Calculated properties

| crystal | symmetry | case | theory | remark | result |
|---|---|---|---|---|---|
| clean NiAl(110) surface after uptake of 13.0 F atoms/nm² | - | 0.92 nm² cell | r²SCAN+rVV10 | a rebuilt layer, which a real surface needn't reach; this method missed its lab check on level shifts | work function (WF) 4.49 eV; Δφ vs. the unmodified surface -0.39 eV |
| AlN(0001) with 0.75 ML NH2 and 0.25 ML NH3 together capping every top Al atom | - | surface N atom (bonded to 2 H and Al, and to Ga of the adsorbate; accepting 2 H bonds from N, donating 2 H bonds to N; 0.1 Å above the adsorbate-free surface's top heavy atom) beside intact adsorbed GaMe3, coverage 1.00 per nm² | r²SCAN on r²SCAN+rVV10 geometries | the slab has an unscreened polarization field | N Bader charge (ground state) -1.64 e; Bader atomic charge q(N) in the core-hole final state, hole charge counted -1.44 e |
| hcp Ru(0001) / ~10 Å melt-quenched TaN / hcp Ru(0001) junction | - | the lowest in energy of 3 small samples, listed from the bottom up, close-packed rows parallel | r2SCAN meta-GGA | a learned potential made the glass | average Bader charge per Ta atom in the interlayer 1.77 e; average Bader charge per N atom in the interlayer -1.65 e |
| the reaction SiF2* → SiF* + F* on Mo(110) precovered with 10.7 O per nm² | - | 1.12 nm² cell | harmonic transition-state theory on rev-vdW-DF2 | this method missed its lab check on clean surfaces' barriers; the layer rearranges into a higher form than its reference, and a lower one may exist; the layer has a lower arrangement that the search missed | log₁₀ of the forward rate constant kf (s⁻¹) at 200 °C 4.5; log₁₀ of the forward rate constant kf (s⁻¹) at 300 °C 5.9; log₁₀ of the forward rate constant kf (s⁻¹) at 400 °C 6.9 |
| amorphous Si3N4 with surface densities of 4.3 NH2 and 4.3 NH per nm² | - | reaction N-H* + MoCl5 → N-MoCl4* + HCl at a full inhibitor layer of dichlorodimethylsilane (bound by SiMe2Cl2 + H* → SiC2H6Cl* + HCl; 2.6 per nm²), less one molecule per cell,, 1.16 nm² cell, gas at 10 Pa | transition-state theory on r²SCAN+rVV10 | not checked against measurements; its edge-sharing tetrahedra may be unusually reactive; one patch of a glass that a learned potential made; the slab has a lower form; with estimated vibrations | Arrhenius activation energy for reaction from the adsorbed state (400 °C) 1.13 eV; log10 of the pre-exponential factor for the reaction from the adsorbed state in s⁻¹ at 400 °C 13.2; log10 of the rate constant from the adsorbed state in s⁻¹ at 400 °C 4.8; base-10 logarithm of the reverse rate coefficient in s⁻¹ at 400 °C 5.1; log10 of the reactive sticking coefficient at 400 °C -5.5 |
| LiNbO3-type lithium tantalate | - | Si substituting for Li (Si_Li) | r2SCAN meta-GGA | - | minimum Si–O interatomic distance in charge state +3 1.79 angstrom; displacement of Si from the lattice site in charge state +3 0.27 angstrom |
| alpha-Al2O3 | R-3c | N on O's site next to a vacancy of O, charge +1, C1 symmetry, local vibrational mode: the only one | PBEsol at r²SCAN's lattice | its lab check passed, but had no case like this | harm. freq. 917 cm-1 |
| an extra Be atom in amorphous SiO2 | - | charge 0, mean over cells' lowest sites | DD-PBE0 on r²SCAN geometries | not checked against measurements; a learned potential made the glass | solution energy relative to an isolated Be atom -3.29 eV |
| wurtzite GaN | P63mc | vacancy of Ga, net spin 1 μB at charge -2 and 0 μB at charge -3 | r²SCAN + one-dimensional multiphonon theory with HSE06 coupling | such values missed their lab check badly, and real capture can be far faster | electron-capture cross section of the -2 charge state at room temperature, direct multiphonon process 4.3e-20 cm² |
| gas-phase reaction SiI2(CH3)2 → SiI2CH2 + CH4 | - | - | PBE0-D3(BJ) | not checked against measurements | molar reaction enthalpy at 298 K 243.3 kJ/mol; reaction entropy ΔS at T = 298 K and p = 1 bar 142 J/(mol K) |
| 3C-SiC (space group F-43m) doped with 3.0×10²¹ cm⁻³ N occupying 6.25% of the C sites | - | periodic array of neutral dopants, at the undoped r2SCAN lattice, no spin-orbit coupling | HSE06 on r²SCAN geometries | this method missed its lab check; the Fermi level is uncertain | EF − E_VBM 3.175 eV |
| CsCl-type OsAl(110) roughened by 0.5 monolayer of its own atoms on random lattice sites | - | mean of 2 samples, 102 Å² surface cell | PBEsol + SOC + Boltzmann transport | the same calculation in r2SCAN missed its lab check on pure metals; the bare face reconstructs in this cell | diffuse scattering fraction 1 - p (0 for specular scattering) 0.728; resistivity increase due to surface scattering times film thickness, per surface, for thick films, averaged over the direction of current flow 8.46 μΩ cm nm; surface-scattering contribution to the resistivity–thickness product per surface, thick-film limit, current along [001] 6.89 μΩ cm nm; surface-scattering contribution to the resistivity–thickness product per surface, thick-film limit, current along [1-10] 10.03 μΩ cm nm |